Simulation summary

Crystal	Symmetry	System	Theory	Remark	Substitution energy [eV]
AlGa3BAs5	Cm	point defect Si_Ga (site 2 of 3), 1-in-15 replacement	GGA-PBEsol	-	1.13
SrHf2N3	C2/m	F substituting for N (4-fold site), 1 in 15	PET-MAD-S 1.6 (machine-learned potential)	-	-0.41
1T'-tantalum(IV) telluride	C2/m	point defect Se_Te (site 3 of 3), 1-in-18 replacement	r²SCAN+D3(BJ)	-	-0.78
MgB4	Pnma	Pd substituting for Mg, 1 in 8	DFT-LDA	doubtful: it includes the strain energy of another functional's geometry	2.07
2H-moly disulfide	P63/mmc	point defect Co_Mo, 1-in-8 replacement	LAK	doubtful: it includes the strain energy of another functional's geometry	3.91
SrAu3Ag2 intermetallic	P6/mmm	point defect Li_Au, 1-in-18 replacement	GGA-PBEsol	-	-0.28
scandium hafnium nitride (ScHfN2)	P63/mmc	point defect C_N, 1-in-16 replacement	TM	doubtful: it includes the strain energy of another functional's geometry	2.12
Y2AuZn3Ga4 intermetallic	C222	point defect Al_Ga (site 1 of 3), 1-in-12 replacement	HSE	-	0.06
wurtzite-derived zinc silicon nitride	-	point defect Ni_Zn, 1-in-8 replacement	HSE	-	0.59
Cd5S3Se2	Immm	Cl substituting for S (site 1 of 2), 1 in 9	GGA-PBEsol	doubtful: it relaxed to a cell whose proportions differ from the given one's by over 8%	-0.79
potassium sodium rhodium hydride (K2NaRhH6)	P-3m1	point defect Ba_K, 1-in-12 replacement	MACE-MPA-0 (machine-learned potential)	-	-0.94
barium manganese rhodium phosphide (BaMnRhP2)	I-4m2	point defect Fe_Mn, 1-in-5 replacement	GGA-PBEsol	-	-0.13
niobium hemicarbide (Nb2C)	Pnma	point defect Ti_Nb (site 2 of 2), 1-in-16 replacement	r²SCAN+SOC	doubtful: it includes the strain energy of another functional's geometry	-0.08
iron silicide (Fe5Si3)	P63/mcm	point defect Ti_Fe (15-fold site), 1-in-20 replacement	r²SCAN	-	-1.24
nickel gold sulfide (Ni4AuS8)	F-43m	point defect Fe_Au, 1-in-4 replacement	vdW-DF-cx	doubtful: it includes the strain energy of another functional's geometry	-2.10
HgCdSSe	Pm	point defect Zn_Cd (site 1 of 2), 1-in-8 replacement	HSE	-	-0.22
Sb4Te3	R-3m	point defect Ca_Sb (6-fold site), 1-in-16 replacement	HSE	-	-3.19
In2GaAl3As6	P1	Ge substituting for Ga, 1 in 4	r²SCAN+SOC	doubtful: it includes the strain energy of another functional's geometry	1.60
ilmenite-type ZnTiO3	R-3	Na substituting for Ti, 1 in 8	WC	doubtful: it includes the strain energy of another functional's geometry	10.53
Cu2LaSb2S2O4	Fmmm	point defect Zn_Cu, 1-in-6 replacement	HSE	doubtful: it includes the strain energy of another functional's geometry	-1.31
Sc2PBi	R-3m	point defect Hf_Sc, 1-in-14 replacement	vdW-DF-cx	doubtful: it includes the strain energy of another functional's geometry	0.72
4Hb-TaSe2	P63/mmc	Te substituting for Se (site 1 of 2), 1 in 24	PET-OMAD-S (machine-learned potential)	doubtful: it includes the strain energy of another functional's geometry	0.74
Cu3AsS4	P-43m	point defect Mg_As, 1-in-4 replacement	vdW-DF-cx	doubtful: it includes the strain energy of another functional's geometry	-2.19
niobium(IV) selenide (NbSe2)	P63/mmc	point defect As_Nb (site 1 of 2), 1-in-12 replacement	rMS-RPBEl	doubtful: it includes the strain energy of another functional's geometry	3.16
PtSnS3Te	Cm	point defect As_Te (site 1 of 2), 1-in-4 replacement	rVV10	-	0.49
Ti2NbSi2C5	P3m1	point defect Sb_Si (site 1 of 2), 1-in-8 replacement	GGA-PBEsol	-	2.71
Hf2PdAu3 intermetallic	P4mm	point defect Ti_Hf (next to 9 Au and 1 Pd), 1-in-8 replacement	MACE-MPA-0 (machine-learned potential)	-	0.44
CsLiHgSe2	I-4m2	Mg substituting for Li, 1 in 5	SOGGA	-	0.72
Ba4N2FBr	R-3m	point defect C_N, 1-in-8 replacement	HSE	-	3.47
zinc monosulfide (ZnS)	P3m1	point defect Ge_Zn (site 1 of 8), 1-in-24 replacement	HSE	doubtful: it includes the strain energy of another functional's geometry	2.71
VNi intermetallic	Pnma	point defect Co_Ni (11-fold site), 1-in-16 replacement	r²SCAN	-	0.11
double perovskite WFeLaNaO6	-	point defect Lu_La, 1-in-4 replacement	r²SCAN+rVV10	doubtful: it includes the strain energy of another functional's geometry	0.40